Simulation summary

Calculations on Sr3Ga2As4 in C2/c with PET-OMAD-S+D3(BJ) (machine-learned potential) yield an energy of formation of -0.89 eV per atom.

Calculations on Ba4Rh2AgAuN2 in I4/mmm with mBEEF yield an energy of formation of -0.63 eV per atom.

With BLYP, we obtain for In8Bi7P in Imm2 (remark: doubtful: it includes the strain energy of another functional's geometry) an energy of formation of -0.01 eV per atom.

Calculations on GaAl4P2Sb2As in C2 with TM (remark: doubtful: it includes the strain energy of another functional's geometry) yield an energy of formation of -0.23 eV per atom.

Calculations on Nb3WMo6 in P2_1/m with r²SCAN+SOC (remark: doubtful: it includes the strain energy of another functional's geometry) yield an energy of formation of -0.10 eV per atom.

Calculations on Ti6In2N in P-3m1 with PBEsol yield an energy of formation of -0.64 eV per atom.

Calculations on Li2TeS3 in P2_1/c with MACE-MPA-0+D3(BJ) (machine-learned potential) yield an energy of formation of -0.82 eV per atom.

Calculations on WRh3 in Pmmn with r²SCAN yield an energy of formation of -0.27 eV per atom.

Calculations on Mg3ZnGe2Si2O12 in P1 with vdW-DF-C09 (remark: doubtful: it includes the strain energy of another functional's geometry) yield an energy of formation of -2.54 eV per atom.

Calculations on CsRb4I5 in Immm with r²SCAN+D3(BJ)+SOC (remark: doubtful: it includes the strain energy of another functional's geometry) yield an energy of formation of -1.91 eV per atom.

Calculations on SrMg2PtGe in I4mm with SG4 yield an energy of formation of -0.59 eV per atom.

Calculations on Zr2NbSi2 in P4/mbm with LDA yield an energy of formation of -0.93 eV per atom.

With r²SCAN, we obtain for CaZn2Bi2 in P-3m1 an energy of formation of -0.36 eV per atom.

Calculations on Hf2Nb2SeS3Te4 in P1 with LDA (remark: doubtful: it includes the strain energy of another functional's geometry) yield an energy of formation of -1.03 eV per atom.

With r²SCAN, we obtain for Mg2SnSiN4 in P222_1 an energy of formation of -0.87 eV per atom.

With r²SCAN, we obtain for CrRh5 in Cm (remark: doubtful: it includes the strain energy of another functional's geometry) an energy of formation of 0.00 eV per atom.

Calculations on Sc6PtS2 in P-62m with LDA yield an energy of formation of -1.15 eV per atom.

With PBEsol, we obtain for In3Ga2P4Sb in R3m an energy of formation of -0.17 eV per atom.

With HSE06, we obtain for CaScNi2Al4 in Amm2 (remark: doubtful: it includes the strain energy of another functional's geometry) an energy of formation of -0.57 eV per atom.

Calculations on Ca4Pd4As3P in Fmm2 with PET-OMat-S (machine-learned potential) yield an energy of formation of -0.96 eV per atom.

With r²SCAN+rVV10, we obtain for Pb3SeTe2 in C2/c (remark: doubtful: it includes the strain energy of another functional's geometry) an energy of formation of -0.55 eV per atom.

With PET-OMAD-S (machine-learned potential), we obtain for Ba2CN2I2 in C2/m an energy of formation of -1.34 eV per atom.

With r²SCAN, we obtain for In2Se in P6_3/mmc an energy of formation of -0.37 eV per atom.

With r²SCAN, we obtain for LaZr2Ir2 in I4/mmm an energy of formation of -0.86 eV per atom.

With PBEsol, we obtain for Hf4NiPtSi6 in Fmm2 an energy of formation of -0.74 eV per atom.

Calculations on Bi2Ge3O9 in P6_3/m with AM05 (remark: doubtful: it includes the strain energy of another functional's geometry) yield an energy of formation of -1.50 eV per atom.

Calculations on SrPdSi3 in I4mm with r²SCAN yield an energy of formation of -0.53 eV per atom.

Calculations on LaYSeS in R3m with r²SCAN+SOC (remark: doubtful: it includes the strain energy of another functional's geometry) yield an energy of formation of -2.27 eV per atom.

Calculations on Mg3Zr4 in P6_3/m with r²SCAN+rVV10 yield an energy of formation of 0.03 eV per atom.

Calculations on TaAu5 in C2/m with HSE06 (remark: doubtful: it includes the strain energy of another functional's geometry) yield an energy of formation of 0.04 eV per atom.

With HSE06, we obtain for V3Mo2 in R-3m (remark: doubtful: it includes the strain energy of another functional's geometry) an energy of formation of -0.13 eV per atom.

With r²SCAN+SOC, we obtain for BaPt3 in R-3m (remark: doubtful: it includes the strain energy of another functional's geometry) an energy of formation of -0.68 eV per atom.